r2SCAN with a full core hole predicts that an O atom (neighbours Zn at 1.94 Å (which has 4 O), Zn at 2.03 Å (4 O), Zn at 2.11 Å (4 O), In at 2.13 Å (6 O); 3.46 Å from the defect) at an O vacancy (charge +2; the missing O was bonded to 2 In and 2 Zn; nearest metals Zn at 2.1 Å, In at 2.2 Å, In at 2.3 Å, Zn at 2.5 Å and Ga at 2.7 Å) in InGaZnO4 quenched into the amorphous state at 3 K ps⁻¹ (1 eV smearing, energy calibration from the experimental ZnO peak position) (remark: such values missed their lab check; a learned potential made the glass; includes a lasting rearrangement of the glass) has an onset of the O K-edge absorption (where the cross-section reaches 0.25 Mb) of 531.93 eV, a centroid of the O K-edge absorption (over 528 to 548 eV) of 538.40 eV, a peak energy of the O K-edge absorption (1st of 3 peaks) of 534.0 eV, a peak energy of the O K-edge absorption (2nd of 3 peaks) of 536.3 eV and a peak energy of the O K-edge absorption (3rd of 3 peaks) of 543.0 eV.